triclinic MgCd₅HgTe₇ (P1, No. 1), As on the Te site (As_Te) (site 5 of 7), 1 out of 14 by DFT-PBEsol => substitution energy 1.42 eV